DFT results

| compound | system | theory | remark | result |
|---|---|---|---|---|
| conversion of adsorbed AlCl₂ and adsorbed CoCl₂ into adsorbed AlCl₃ and adsorbed CoCl on Al/Co-terminated CoAl(110) | - | harmonic transition-state theory on RPBE//rev-vdW-DF2 | the program warned about an electronic state; only an estimate, as no saddle converged | log10 of the forward rate constant in s⁻¹ (200 °C, per site at unit coverages) 13.0; log10 of the forward rate constant in s⁻¹ (300 °C, per site at unit coverages) 12.9; log10 of the forward rate constant in s⁻¹ (400 °C, per site at unit coverages) 12.9; log10 of the backward rate constant in s⁻¹ (300 °C, per site at unit coverages) 7.8 |
| reaction Mo(PhEt)2* → Mo(cyclo[C(CHCH3)CHCHCHCHCH])(PhEt)* + H* on Mo(110) precovered with 4.6 H per nm² | 1.75 nm² cell, PhEt: ethylbenzene | harmonic transition-state theory on RPBE//rev-vdW-DF2 | may be too fast, as any rise to the separated fragments isn't counted; the reactant is unbound in this method, so this means little | log10 of the forward rate constant in s⁻¹ (200 °C) 11.0; log10 of the forward rate constant in s⁻¹ (300 °C) 11.4; log10 of the forward rate constant in s⁻¹ (400 °C) 11.7 |
| reaction WOCl<sub>4</sub>* + Zn* → WOCl<sub>3</sub>* + ZnCl* on the W(110) surface | - | harmonic transition-state theory on optB88-vdW//rev-vdW-DF2 | the same calculation in rev-vdW-DF2 missed its lab check on barriers; only an estimate, as no saddle converged | log10 of the forward rate constant in s⁻¹ (200 °C, per site at unit coverages) 13.0; log10 of the forward rate constant in s⁻¹ (300 °C, per site at unit coverages) 12.9; log10 of the forward rate constant in s⁻¹ (400 °C, per site at unit coverages) 12.9; log10 of the backward rate constant in s⁻¹ (300 °C, per site at unit coverages) 5.9 |
| the reaction (EtCp)* → cyclo[C(CHCH3)CHCHCHCH]* + H* on Rh(111) | - | harmonic transition-state theory on optB88-vdW//rev-vdW-DF2 | the same calculation in rev-vdW-DF2 missed its lab check on barriers | log10 of the forward rate constant in s⁻¹ (200 °C) 9.4; log10 of the forward rate constant in s⁻¹ (300 °C) 10.1; log10 of the forward rate constant in s⁻¹ (400 °C) 10.5; log10 of the backward rate constant in s⁻¹ (300 °C, per site at unit coverages) 6.0 |
| AlCl₂I* dissociation to AlClI* + Cl* on the (110) face of the γ phase of TiAl, Al-terminated | - | harmonic transition-state theory on optB88-vdW//rev-vdW-DF2 | the same calculation in rev-vdW-DF2 missed its lab check on barriers | log10 of the forward rate constant in s⁻¹ (200 °C) 10.9; log10 of the forward rate constant in s⁻¹ (300 °C) 11.3; log10 of the forward rate constant in s⁻¹ (400 °C) 11.5; log10 of the backward rate constant in s⁻¹ (300 °C, per site at unit coverages) 11.8; log10 of the reaction probability per collision from the gas (300 °C) 0.0 |
| conversion of adsorbed TaI₅ and adsorbed AlCl₂ into adsorbed TaI₄ and adsorbed AlCl₂I on Al-terminated Al₃Ta(110) | - | harmonic transition-state theory on optB88-vdW//rev-vdW-DF2 | the same calculation in rev-vdW-DF2 missed its lab check on barriers; a lower minimum lies just before the saddle | log10 of the forward rate constant in s⁻¹ (200 °C, per site at unit coverages) 13.0; log10 of the forward rate constant in s⁻¹ (300 °C, per site at unit coverages) 13.1; log10 of the forward rate constant in s⁻¹ (400 °C, per site at unit coverages) 13.1 |
| reaction Ru(chd)(CO)* → Ru(chd)* + CO* on Ru(10-11) | chd: 1,3-cyclohexadiene | harmonic transition-state theory on RPBE//rev-vdW-DF2 | the barrier may be far too high, as the path may not begin at the reactant's lowest pose | log10 of the forward rate constant in s⁻¹ (200 °C) 11.2; log10 of the forward rate constant in s⁻¹ (300 °C) 11.7; log10 of the forward rate constant in s⁻¹ (400 °C) 12.1; log10 of the backward rate constant in s⁻¹ (300 °C, per site at unit coverages) 10.2 |
| the reaction cyclo[CH2CH2CHCHCH]* → CpH* + H* on N-terminated ε-TaN(10-11) | - | harmonic transition-state theory on r2SCAN+rVV10//rev-vdW-DF2 | the same calculation in rev-vdW-DF2 missed its lab check on barriers; the barrier may be too low, as DFT didn't follow the whole path | log10 of the forward rate constant in s⁻¹ (200 °C) 4.5; log10 of the forward rate constant in s⁻¹ (300 °C) 6.1; log10 of the forward rate constant in s⁻¹ (400 °C) 7.2; log10 of the backward rate constant in s⁻¹ (300 °C, per site at unit coverages) -2.1 |
| the reaction SiH2CH3* → SiHCH3* + H* on Si-terminated NbSi2(10-12) | - | harmonic transition-state theory on rev-vdW-DF2 | this method missed its lab check on barriers; further bonds break past the saddle | log10 of the forward rate constant in s⁻¹ (200 °C) 13.0; log10 of the forward rate constant in s⁻¹ (300 °C) 13.0; log10 of the forward rate constant in s⁻¹ (400 °C) 13.0; log10 of the backward rate constant in s⁻¹ (300 °C, per site at unit coverages) 9.6 |
| the reaction cyclo[CH(SiCl2)CHCHCHCH]* → (Cp)* + SiCl2* on Si-terminated ZrSi2(021) (axes c < a < b) | - | harmonic transition-state theory on optB88-vdW//rev-vdW-DF2 | the same calculation in rev-vdW-DF2 missed its lab check on barriers | log10 of the forward rate constant in s⁻¹ (200 °C) 7.9; log10 of the forward rate constant in s⁻¹ (300 °C) 8.9; log10 of the forward rate constant in s⁻¹ (400 °C) 9.5; log10 of the backward rate constant in s⁻¹ (300 °C, per site at unit coverages) 5.1 |
| surface reaction SiFCH<sub>3</sub>_ads → CH<sub>3</sub>_ads + SiF_ads on NiSi<sub>2</sub>(111), Si termination | - | harmonic transition-state theory on optB88-vdW//rev-vdW-DF2 | the same calculation in rev-vdW-DF2 missed its lab check on barriers | log10 of the forward rate constant in s⁻¹ (200 °C) -1.2; log10 of the forward rate constant in s⁻¹ (300 °C) 1.2; log10 of the forward rate constant in s⁻¹ (400 °C) 2.9; log10 of the backward rate constant in s⁻¹ (300 °C, per site at unit coverages) 0.3 |
| C<sub>2</sub>H<sub>5</sub>(ads) → CH<sub>3</sub>CH(ads) + H(ads) on Si-terminated Mo<sub>5</sub>Si<sub>3</sub>(110) | - | harmonic transition-state theory on RPBE//rev-vdW-DF2 | the barrier may be too low, as DFT didn't follow the whole path | log10 of the forward rate constant in s⁻¹ (200 °C) 3.4; log10 of the forward rate constant in s⁻¹ (300 °C) 5.0; log10 of the forward rate constant in s⁻¹ (400 °C) 6.1; log10 of the backward rate constant in s⁻¹ (300 °C, per site at unit coverages) 4.5 |
| the reaction (CH3)3CNH* → (CH3)3CN* + H* on Mo/Si-terminated tetragonal MoSi2(110) | - | harmonic transition-state theory on optB88-vdW//rev-vdW-DF2 | the same calculation in rev-vdW-DF2 missed its lab check on barriers | log10 of the forward rate constant in s⁻¹ (200 °C) 7.4; log10 of the forward rate constant in s⁻¹ (300 °C) 8.5; log10 of the forward rate constant in s⁻¹ (400 °C) 9.2; log10 of the backward rate constant in s⁻¹ (300 °C, per site at unit coverages) 0.2 |
| reaction Ir(acac)(CO)2* → Ir(acac)(CO)* + CO* on Al/Ir-terminated IrAl(110) | acac: acetylacetonate | harmonic transition-state theory on optB88-vdW//rev-vdW-DF2 | the same calculation in rev-vdW-DF2 missed its lab check on barriers | log10 of the forward rate constant in s⁻¹ (200 °C) 7.9; log10 of the forward rate constant in s⁻¹ (300 °C) 8.8; log10 of the forward rate constant in s⁻¹ (400 °C) 9.5; log10 of the backward rate constant in s⁻¹ (300 °C, per site at unit coverages) 5.4; log10 of the reaction probability per collision from the gas (300 °C) 0.0 |
| reaction Al(dmap)Cl2* → AlCl2* + dmap* on Al/Ni-terminated NiAl(110) | dmap: 1-dimethylamino-2-propoxide | harmonic transition-state theory on optB88-vdW//rev-vdW-DF2 | the same calculation in rev-vdW-DF2 missed its lab check on barriers; an adsorbate has partly split; DFT didn't follow the whole path | log10 of the forward rate constant in s⁻¹ (200 °C) 0.1; log10 of the forward rate constant in s⁻¹ (300 °C) 2.4; log10 of the forward rate constant in s⁻¹ (400 °C) 4.0 |
| reaction AlH2(acac)* → AlH(acac)* + H* on Al/Rh-terminated RhAl(110) | acac: acetylacetonate | harmonic transition-state theory on RPBE//rev-vdW-DF2 | - | log10 of the forward rate constant in s⁻¹ (200 °C) 12.3; log10 of the forward rate constant in s⁻¹ (300 °C) 12.4; log10 of the forward rate constant in s⁻¹ (400 °C) 12.6; log10 of the backward rate constant in s⁻¹ (300 °C, per site at unit coverages) 12.0; log10 of the reaction probability per collision from the gas (300 °C) 0.0 |
| the reaction Si3H8* → SiH3SiH2SiH2* + H* on Ni/Si-terminated NiSi(111) | - | harmonic transition-state theory on r2SCAN+rVV10//rev-vdW-DF2 | the same calculation in rev-vdW-DF2 missed its lab check on barriers | log10 of the forward rate constant in s⁻¹ (200 °C) 13.0; log10 of the forward rate constant in s⁻¹ (300 °C) 13.1; log10 of the forward rate constant in s⁻¹ (400 °C) 13.1; log10 of the backward rate constant in s⁻¹ (300 °C, per site at unit coverages) 1.6; log10 of the reaction probability per collision from the gas (300 °C) 0.0 |
| splitting of chemisorbed Ir(CO) into a iridium adatom and adsorbed CO on Ir(111) | - | harmonic transition-state theory on optB88-vdW//rev-vdW-DF2 | the same calculation in rev-vdW-DF2 missed its lab check on barriers | log10 of the forward rate constant in s⁻¹ (200 °C) 6.9; log10 of the forward rate constant in s⁻¹ (300 °C) 7.9; log10 of the forward rate constant in s⁻¹ (400 °C) 8.5; log10 of the backward rate constant in s⁻¹ (300 °C, per site at unit coverages) 9.3 |
| reaction Al(Me-amd)I* → Al(Me-amd)* + I* on Al-terminated θ-CuAl2(001) | Me-amd: N,N'-dimethylacetamidinate | harmonic transition-state theory on RPBE//rev-vdW-DF2 | - | log10 of the forward rate constant in s⁻¹ (200 °C) 6.4; log10 of the forward rate constant in s⁻¹ (300 °C) 7.5; log10 of the forward rate constant in s⁻¹ (400 °C) 8.4; log10 of the backward rate constant in s⁻¹ (300 °C, per site at unit coverages) 10.9 |
| the reaction CH2C(O)CHNCH2O* → CH2C(O)CHNCHO* + H* on Cu(111) | - | harmonic transition-state theory on optB88-vdW//rev-vdW-DF2 | the same calculation in rev-vdW-DF2 missed its lab check on barriers | log10 of the forward rate constant in s⁻¹ (200 °C) 3.2; log10 of the forward rate constant in s⁻¹ (300 °C) 4.8; log10 of the forward rate constant in s⁻¹ (400 °C) 6.0; log10 of the backward rate constant in s⁻¹ (300 °C, per site at unit coverages) 4.3 |
| surface reaction CH<sub>2</sub>OH(ads) → CHOH(ads) + H(ads) on the Mo/N-terminated (001) plane of β-Mo<sub>2</sub>N | - | harmonic transition-state theory on optB88-vdW//rev-vdW-DF2 | the same calculation in rev-vdW-DF2 missed its lab check on barriers; the program warned about an electronic state | log10 of the forward rate constant in s⁻¹ (200 °C) 6.1; log10 of the forward rate constant in s⁻¹ (300 °C) 7.3; log10 of the forward rate constant in s⁻¹ (400 °C) 8.2; log10 of the backward rate constant in s⁻¹ (300 °C, per site at unit coverages) 7.1 |
| surface reaction cyclo[C(CH<sub>2</sub>CH<sub>3</sub>)(SiCl<sub>2</sub>)CHCHCHCH](ads) → EtCp(ads) + SiCl<sub>2</sub>(ads) on Ni-terminated δ-Ni<sub>2</sub>Si(100) (b < a < c setting) | - | harmonic transition-state theory on optB88-vdW//rev-vdW-DF2 | the same calculation in rev-vdW-DF2 missed its lab check on barriers | log10 of the forward rate constant in s⁻¹ (200 °C) 1.7; log10 of the forward rate constant in s⁻¹ (300 °C) 4.0; log10 of the forward rate constant in s⁻¹ (400 °C) 5.6; log10 of the backward rate constant in s⁻¹ (300 °C, per site at unit coverages) 2.1 |
| BBB(ads) → B2(ads) + B(ads) on Si-terminated IrSi(011) (axes b < a < c) | - | harmonic transition-state theory on r2SCAN+rVV10//rev-vdW-DF2 | the same calculation in rev-vdW-DF2 missed its lab check on barriers; the saddle has no imaginary mode on a rigid slab | log10 of the forward rate constant in s⁻¹ (200 °C) 6.2; log10 of the forward rate constant in s⁻¹ (300 °C) 7.4; log10 of the forward rate constant in s⁻¹ (400 °C) 8.2; log10 of the backward rate constant in s⁻¹ (300 °C, per site at unit coverages) 10.9 |
| CH<sub>2</sub>(ads) → CH(ads) + H(ads) on Si-terminated CoSi<sub>2</sub>(111) | - | harmonic transition-state theory on optB88-vdW//rev-vdW-DF2 | the same calculation in rev-vdW-DF2 missed its lab check on barriers | log10 of the forward rate constant in s⁻¹ (200 °C) -3.5; log10 of the forward rate constant in s⁻¹ (300 °C) -0.6; log10 of the forward rate constant in s⁻¹ (400 °C) 1.4; log10 of the backward rate constant in s⁻¹ (300 °C, per site at unit coverages) 6.3 |